DFT results

## Be4Cl3F5 (P1)
r²SCAN results
net magnetic moment: 0.00 μB/atom

## NiCo₃Fe₄ (R3̄m)
r²SCAN results
density: 8.42 g/cm³
energy above competing phases: 92 meV/atom
cohesive energy: 4.79 eV/atom
states at Fermi level: 0.56 per eV per atom